When a surface W atom (bonded to H and 10 W, and to C of the adsorbate; level with the adsorbate-free surface's top heavy atom; one of 2 alike) beside the adsorbed product of the step InMe3 → InMe2* + Me* on bare W(110) (coverage 0.88 per nm²) is calculated with RPBE ΔSCF on r2SCAN+rVV10 geometries (remark: its lab check passed, but had no case like this; the product may have lower forms), the W 4f7/2 binding energy (referenced to the Fermi level, calibrated to one measured line) is 31.25 eV and the W 4f7/2 chemical shift referenced to the substrate's own W 4f7/2 line is -0.14 eV.